Calculated properties

HSE06 ΔSCF on r²SCAN geometries predicts that B on Al's site next to Be on Al's site in wurtzite AlN (P63mc) (charge -1, atom: Be with 4 N at 1.79 to 1.98 Å, part of the defect) (remark: such values missed their lab check, which had only other elements) has a Be 1s XPS chemical shift vs. Be on the Al site (q = -1) of 0.17 eV.

PBEsol ΔSCF on r²SCAN geometries predicts that Li on Be's site next to a vacancy of O in wurtzite BeO (P63mc) (charge -1, atom: Be with 3 O at 1.66 to 1.69 Å, 1.6 Å from the defect) (remark: such values missed their lab check, which had only other elements) has a ΔBE(Be 1s) vs. defect-free bulk of -1.21 eV.

HSE06 ΔSCF on r²SCAN geometries gives the Be_In-O_P associate in zincblende indium(III) phosphide (F-43m, No. 216) (charge 0, atom: Be with 3 P at 2.14 Å, part of the defect) (remark: such values missed their lab check, which had only other elements; one k-point can split like atoms by about 0.3 eV) a Be 1s XPS chemical shift vs. Be on the In site (q = -1) of 0.61 eV.

r²SCAN ΔSCF predicts that the Be_Al-v_As associate in cubic aluminium arsenide (charge +2, atom: Be with 3 As at 2.21 Å, part of the defect) (remark: such values missed their lab check, which had only other elements; one k-point can split like atoms by about 0.3 eV; less sure, as charge may have moved towards the hole) has a Be 1s XPS chemical shift vs. Be on the Al site (q = -1) of 1.36 eV.

PBEsol ΔSCF on r²SCAN geometries predicts that the Be_B-Si_B associate in zincblende boron monoarsenide (charge 0, atom: Be with 4 As at 2.13 Å, part of the defect) (remark: such values missed their lab check, which had only other elements; one k-point can split like atoms by about 0.3 eV) has a Be 1s XPS chemical shift vs. Be on the B site (q = -1) of 0.49 eV.

PBEsol ΔSCF on r²SCAN geometries predicts that Be on C's site next to Si on C's site in C (Fd-3m) (charge 0, atom: Be with 6 C at 1.62 to 1.95 Å and 1 Si at 1.95 Å, part of the defect) (remark: such values missed their lab check, which had only other elements; one k-point can split like atoms by about 0.3 eV) has a Be 1s XPS chemical shift vs. Be on the C site (q = -2) of 6.42 eV.

PBEsol ΔSCF on r²SCAN geometries gives the Be_Ga-Cl_O associate in monoclinic gallia (charge +2, on the O site with 3 Ga at 1.84 to 1.94 Å and the Ga site with 4 O at 1.84 to 1.87 Å, atom: Be with 3 O at 1.57 to 1.62 Å and 1 Cl at 2.31 Å, part of the defect) (remark: such values missed their lab check, which had only other elements; the ground state's spin is unsure) a Be 1s XPS chemical shift vs. Be on the Ga site (q = -1) of 1.20 eV.